At the RPBE//rev-vdW-DF2 level, the reaction AlH(N(CH3)3)* → Al(N(CH3)3)* + H* at aluminum-terminated NiAl(100) shows an activation barrier from the adsorbed reactant of 0.29 eV.